orthorhombic CoCO3 in Pnma, #62, for T = 600 K / r2SCAN+U / lattice thermal conductivity: 3.3 W/(m K) / isotopically pure lattice thermal conductivity: 3.3 W/(m K) / lattice thermal conductivity in 100 nm grains: 2.9 W/(m K) / lattice thermal diffusivity: 0.94 mm²/s / isochoric heat capacity: 3.54 MJ/(m³ K) / heat capacity weighted anharmonic linewidth percent of frequency: 3.9